N vacancy with added F near the interface of Si3N4 on the polar faces of Al0.25Ga0.75N, 1.2 Å deep in a-Si3N4 beyond interface no. 1 (metal-polar Al0.25Ga0.75N(0001)); HISS (remark: one site in one model; the same calculation in HSE06 missed its lab check); E(+2/0) − E_V, with E_V of Al0.25Ga0.75N: 2.93 eV
V_O near the interfaces of SiO2 on polar-terminated Al0.25Ga0.75N, interface 2 between Al0.25Ga0.75N (N face, (000-1)) and amorphous SiO2, 5.8 Å into the SiO2, 2 Si nearest neighbours; HISS (remark: one site in one model; a metastable level in HSE06; a nearby site is lower; a lower state of another sort isn't counted; not converged with the cell's size; the same calculation in HSE06 missed its lab check); E(+2/+1) − E_V, with E_V of Al0.25Ga0.75N: 1.84 eV
near-interface V_O–H defect in the Al2O3/Al0.25Ga0.75N(0001) stack, 0.8 Å deep in a-Al2O3 on Ga-face Al0.25Ga0.75N (0001), interface 1; HISS (remark: one site in one model; a metastable level in HSE06; the passivant doesn't stay bonded at the defect; a nearby site is lower; a lower state of another sort isn't counted; the same calculation in HSE06 missed its lab check); E(+3/+2) − E_V, with E_V of Al0.25Ga0.75N: 2.67 eV